DFT results

Cd2SnSiP4 (I-42m), on the lattice of Cd2SnSiAs4; HSE06; theoretical smallest direct gap: 0.420 eV